Simulation summary

When Al3CuPt (space group I4mm) is calculated with GGA-PBEsol, the density of states within about 0.2 eV of the Fermi energy is 0.301 states/eV per atom.